First-principles data

Task: estimate the PBEsol on HSE06 geometries result for a La–H defect pair (La_Hf–H_i) in hafnium zirconate in Pc, no. 7 (polar orthorhombic phase, Hf and Zr in alternate (001) planes, charge -1, spin 1/2, about C1 symmetry, nucleus: Zr with 7 O at 2.07 to 2.30 Å, with the most spin) (remark: hardly checked against measurements for such a metal; this charge is never the stable one; much of the isotropic part may be the PAW potential's error; the isotropic part is numerically unsure by about 3 MHz; the orbital term is left out, and may be large; the isotropic part lacks core polarization).
Answer: isotropic ⁹¹Zr hyperfine coupling a 13.5 MHz

Task: estimate the HSE06 result for a Si–O defect pair (Si_Zr–O_i) in monoclinic zirconium(IV) oxide (charge -1, spin 1/2, about C1 symmetry, nucleus: Zr with 7 O at 2.08 to 2.21 Å, 3.28 Å from the atom with the most spin) (remark: this charge is never the stable one; the isotropic part is numerically unsure by about 3 MHz; the isotropic part lacks core polarization).
Answer: isotropic ⁹¹Zr hyperfine coupling a 5.50 MHz